Calculated properties

Within DFT (r2SCAN), Ba2MgAg4Sn3 (P-4m2) is found to have a worst-axis ρ0λ of 31.5 ×10⁻¹⁶ Ω m².